First-principles data

RPBE-D3//r2SCAN+rVV10 gives MeSO3H adsorbed on amorphous SiO2 with 4.1 Si-CH3 per nm² (molecular adsorbate, areal density 0.69 nm⁻²) (remark: not checked against measurements; one small patch, and a learned potential made the glass) an adsorption energy (negative if bound) of -0.72 eV.